Simulation summary

Within PBEsol+DMFT, ScZrRu2 (Fm-3m) is found to have a largest lasting moment of a d shell in the paramagnet of 0.050 μB, a largest instantaneous moment of a d shell of 1.444 μB and a mass enhancement of the quasiparticles of 1.067.

The (11-20) surface plane of SrZnOTe (P63mc) (6.2 Å thick) was studied in HSE, where its calculated smallest direct gap equals 3.249 eV.

Within r²SCAN, YScInN3 (Pmmn) is found to have a mean electron effective mass of 0.42 electron masses.

The (11-20) surface plane of In4AlN3P2 (R3m) (3.7 Å thick) was studied in r2SCAN+rVV10, where its ionization potential equals 5.4 eV.